DFT results

| Formula | Symmetry | Case | observed | Theory | Result |
|---|---|---|---|---|---|
| perovskite Mn₂FeSbO₆ | - | - | Mn2FeSbO6 (ilmenite type, R-3): density = 5.63 g/cm³ | r2SCAN | density 5.93 g/cm3; E_hull (compound itself excluded from the hull) 75 meV atom⁻¹; cohesive energy of the solid 4.81 eV/atom |
| TiP2S6 | Fdd2 | - | - | r2SCAN+rVV10 | density 2.24 g/cm3; E_hull (compound itself excluded from the hull) -35 meV atom⁻¹; cohesive energy of the solid 4.07 eV/atom |
| Ti4VGe3 | P-31m | - | - | r2SCAN | density 6.15 g/cm3; E_hull (compound itself excluded from the hull) 0 meV atom⁻¹; cohesive energy of the solid 5.10 eV/atom; electronic DOS g(E_F) 0.56 per eV per atom |
| perovskite erbium nickelate | Pnma | - | - | r2SCAN | density 8.84 g/cm3; E_hull (compound itself excluded from the hull) -50 meV atom⁻¹ |
| LaRu2Si | Cmcm | - | - | r2SCAN | density 8.06 g/cm3; E_hull (compound itself excluded from the hull) 16 meV atom⁻¹; cohesive energy of the solid 5.93 eV/atom; electronic DOS g(E_F) 0.56 per eV per atom |
| Ca2InSbN4 | Pmn21 | - | - | r2SCAN | density 4.67 g/cm3; E_hull (compound itself excluded from the hull) 105 meV atom⁻¹; cohesive energy of the solid 4.03 eV/atom |
| NaSrPS₄ | P2₁/m | - | - | r2SCAN+rVV10 | density 2.66 g/cm3; E_hull (compound itself excluded from the hull) 11 meV atom⁻¹; cohesive energy of the solid 3.99 eV/atom |
| Ba₄P₂O | Pbca | NM calculation | - | r2SCAN | density 4.65 g/cm3; cohesive energy of the solid 4.23 eV/atom |